First-principles data

At the DFT-PBE level, orthorhombic IrRu3 (space group Pmm2, no. 25) ((001)-plane biaxial strain: +3%) (remark: doubtful) shows a mean magnitude of the group velocity on the Fermi surface of 5.027 10⁵ m/s.
According to optB88-vdW, tetragonal Ir2TaTi (space group P4/mmm, no. 123) (remark: doubtful) has a mean magnitude of the group velocity on the Fermi surface of 3.966 10⁵ m/s.